First-principles data

* Rh2Ni [Immm]: r2SCAN-L electronic density of states near the Fermi level (within about 0.2 eV) 1.719 states/eV per atom, Fermi-surface average of v_F 2.634 10⁵ m/s
* Y2NBi [P4/nmm]: LDA electronic density of states near the Fermi level (within about 0.2 eV) 0.106 states/eV per atom
* MgCdZn4O6 [P3m1]: GGA-PBEsol calculated E_g (direct) 0.337 eV
* Ta4Nb2C3 [P31m]: LDA electronic density of states near the Fermi level (within about 0.2 eV) 0.288 states/eV per atom